Simulation summary

Task: estimate the DFT (PBE) result for IrRbSe2 (R-3m).
Answer: energy of formation -0.59 eV per atom

Q: What does r²SCAN+rVV10 give for Mg2NiNF3 (P4/mmm)?
A: The energy of formation is -2.33 eV per atom.

Task: estimate the r2SCAN meta-GGA result for Rb2AgAuF8 (Fmmm).
Answer: energy of formation -1.93 eV per atom

Task: estimate the r2SCAN meta-GGA result for Sc3Mg2ZrSi4 (Cmcm).
Answer: energy of formation -0.70 eV per atom

Task: estimate the DFT (PBE) result for HgTiB (Cmcm).
Answer: energy of formation -0.46 eV per atom

Q: What does r²SCAN+U give for Mo3Cd3Na2F18 (C2)?
A: The energy of formation is -2.66 eV per atom.

Q: What does r²SCAN+rVV10 give for Hf5Bi2S13 (R-3m)?
A: The energy of formation is -1.42 eV per atom.

Q: What does DFT (PBE) give for Sn3TlAuK4 (Cc)?
A: The energy of formation is -0.31 eV per atom.

Task: estimate the r2SCAN meta-GGA result for Co3P (Pnma).
Answer: energy of formation -0.17 eV per atom

Task: estimate the r2SCAN meta-GGA result for WCo2Si (Cm).
Answer: energy of formation -0.19 eV per atom

Q: What does r²SCAN+rVV10 give for TaCu2KS4 (Ama2)?
A: The energy of formation is -0.98 eV per atom.

Q: What does DFT (PBE) give for BaNiO3 (Pnma) (no spin)?
A: The energy of formation is -1.69 eV per atom.